Simulation summary

Q: What does r2SCAN+rVV10 give for the band of the Mo-Cl stretch of Cl bonded to Mo (mixed with the skeletal bend at Mo bonded to Cl and three O; one mode per cell) at the reacting site after the step O-H* + MoO2Cl2 → O-MoO2Cl* + HCl on GaAs(110), with one OH on each top Ga and one H on each top As (1.4 nm² cell) (remark: not checked against measurements; the product may have lower forms)?
A: The absolute IR intensity A per cell (E-field perpendicular to the surface) is 34 km/mol.

Task: estimate the r2SCAN+rVV10 result for the band of the Ru-C stretch of CH bonded to two C and Ru (mixed with the skeletal bend at CH bonded to two C and Ru; the lower in wavenumber of 2 such; one mode per cell) at the reacting site after the step Ru(chd)(CO)3 → Ru(chd)(CO)2* + CO (chd = 1,3-cyclohexadiene) on hydroxylated α-Al2O3(0001), with 15.3 bridging OH per nm² (1.4 nm² cell) (remark: not checked against measurements; the product may have lower forms).
Answer: absolute IR intensity A per cell (E-field perpendicular to the surface) 0.1 km/mol

Q: What does PBEsol give for the band of the antisymmetric deformation of CH3 bonded to C (2 modes per cell) at the reacting site after the step EtSH → SEt* + H* (EtSH dissociates at a bond to H) on clean Mo(110) (cell area 1.1 nm²) (remark: not checked against measurements; the product may have lower forms)?
A: The absolute IR intensity A per cell (E-field perpendicular to the surface) is 4.4 km/mol.

Task: estimate the PBEsol result for the band of the O-H stretch of weakly hydrogen-bonded OH bonded to Si (the lower in wavenumber of 2 such; 2 modes per cell) at the reacting site before the step O-H* + Mo(NtBu)2(NMe2)2 → O-Mo(NtBu)2(NMe2)* + HNMe2 on SiO2(101) (α-cristobalite, 4.9 single silanols/nm²) (cell area 1.6 nm²) (remark: not checked against measurements; rough, from few k-points).
Answer: IR band intensity per simulation cell (sum over both field directions parallel to the surface) 1100 km/mol

Task: estimate the rev-vdW-DF2 result for the band of the antisymmetric C-H stretch of CH3 bonded to N (3 modes per cell) at the reacting site after the step O-H* + Hf(NMe2)4 → O-Hf(NMe2)3* + HNMe2 on hydroxylated MgO(111), with 13.1 bridging OH per nm² (0.9 nm² cell) (remark: not checked against measurements; the product may have lower forms).
Answer: absolute IR intensity A per cell (E-field perpendicular to the surface) 4.2 km/mol

Task: estimate the PBEsol result for the band of the rock of SiH3 bonded to Si (2 modes per cell) at the reacting site after the step Si2H6(g) → SiH3* + SiH3* (at the two atoms of one dimer (bare Si and bare Ge)) on otherwise H-covered Si(001)-2×1 (2.4 nm² cell) (remark: not checked against measurements; the product may have lower forms).
Answer: absolute IR intensity A per cell (E-field perpendicular to the surface) 0.9 km/mol

Q: What does r2SCAN+rVV10 give for the band of the C-N stretch of NH bonded to C and Si (mixed with the rock of CH3 bonded to C; Si-N stretch of NH bonded to C and Si; one mode per cell) at the reacting site before the step O-SiH2(NHtBu)* + H2O → O-SiH2(OH)* + tBuNH2 (earlier: SiH2(NHtBu)2 binds at O-H and loses NHtBu as tBuNH2) on amorphous InGaZnO4 with 6.9 OH per nm² (1.2 nm² cell) (remark: not checked against measurements; one small patch, and a learned potential made the glass)?
A: The absolute IR intensity A per cell (E-field perpendicular to the surface) is 7.7 km/mol.

Task: estimate the rev-vdW-DF2 result for the band of the antisymmetric C-H stretch of CH3 bonded to O (4 modes per cell) at the reacting site after the step N-H* + SiPh(OMe)3 → N-SiPh(OMe)2* + MeOH on β-Si3N4(0001) with 6.0 NH2 and 6.0 NH per nm² (1.5 nm² cell) (remark: not checked against measurements; the product may have lower forms).
Answer: absolute IR intensity A per cell (E-field perpendicular to the surface) 12 km/mol

Q: What does PBEsol give for the band of the C-C stretch of CH bonded to two C and Ru (mixed with the bend of CH bonded to two C and Ru; the highest in wavenumber of 4 such; 2 modes per cell) at the reacting site after the step aniline → NHPh* + H* (aniline dissociates at a bond to H) on clean Ru(0001) (cell area 1.0 nm²) (remark: not checked against measurements; the product may have lower forms)?
A: The absolute IR intensity A per cell (E-field perpendicular to the surface) is 1.2 km/mol.

Task: estimate the PBEsol result for the band of the Al-O stretch of OH2 bonded to Al (mixed with the motion of the slab's own bonds; 3 modes per cell) on AlN(0001), with OH on three in four of the top Al atoms and H2O on the rest (1.0 nm² cell) (remark: not checked against measurements; the slab has an unscreened polarization field; rough, from few k-points).
Answer: IR band intensity per simulation cell (sum over both field directions parallel to the surface) 39 km/mol

Task: estimate the r2SCAN+rVV10 result for the band of the symmetric Rh-N stretch of NH bonded to N and two Rh (mixed with the skeletal bend at NH bonded to N and two Rh; skeletal bend at Rh bonded to N and 9 Rh; one mode per cell) at the reacting site after the step N2H4 → NHNH2* + H* (N2H4 dissociates at a bond to H) on clean Rh(111) (cell area 1.0 nm²) (remark: not checked against measurements; the product may have lower forms).
Answer: absolute IR intensity A per cell (E-field perpendicular to the surface) 0.4 km/mol

Q: What does rev-vdW-DF2 give for the band of the Si-O stretch of O bonded to three Hf and Si (one mode per cell) at the reacting site after the step O-H* + SiCl4 → O-SiCl3* + HCl on hydroxylated monoclinic HfO2(-111), with 2.3 terminal OH and 2.3 bridging OH per nm² (1.3 nm² cell) (remark: not checked against measurements; the product may have lower forms)?
A: The absolute IR intensity A per cell (E-field perpendicular to the surface) is 110 km/mol.

Task: estimate the PBEsol result for the band of the Ga-N stretch of NH2 bonded to Ga (one mode per cell) at the reacting site after the step N-H* + SiMe3(NMe2) → N-SiMe3* + HNMe2 on GaN(10-10), with one NH2 on each top Ga and one H on each top N (1.0 nm² cell) (remark: not checked against measurements; another conformer than in r2SCAN+rVV10; the product may have lower forms).
Answer: absolute IR intensity A per cell (E-field perpendicular to the surface) 7.9 km/mol